DFT results

compound & case & functional & remark & result \\
\hline
cation-deficient wurtzite Zn0.67Mg0.33O with 4.17% of cation sites vacant to compensate Sn on 4.17% of cation sites & cell and ions relaxed to zero stress, single Zn28Mg16Sn2O48 SQS cell & r²SCAN+rVV10 & - & mean bond length around Zn 1.969 angstrom; mean bond length around Mg 1.973 angstrom \\
perovskite BaZrO3 with 1 Zn for Zr and 2 La for Ba in 8 formula units & lowest arrangement found, stress-free, space group P1 & r²SCAN+rVV10 & not checked against measurements & mean bond distance around Zn 2.124 angstrom; shortest Zn–X bond (X = any bonded atom) 2.098 angstrom; effective coordination number (ECoN) of Zn 6; Δr_max(Zn) from the ideal site 0.05 angstrom; Δr_max(O) from the ideal site 0.56 angstrom \\
zinc-doped Hf0.5Zr0.5O2, monoclinic P21/c polymorph, 3.12% cation-site substitution, 1.56% of O sites vacant as compensation & ε_xx = ε_yy = 0% referred to the polar phase's (111) plane, this phase's own lowest-energy orientation, one SQS realization, Zr16Hf15ZnO63 & r²SCAN+rVV10 & the monoclinic phase is strongly distorted & mean bond length around Zn 2.085 angstrom \\